First-principles data

| Formula | Space group | Functional | Computed smallest direct gap [eV] |
|---|---|---|---|
| InAlO3 | P63/mmc | PBEsol | 2.606 |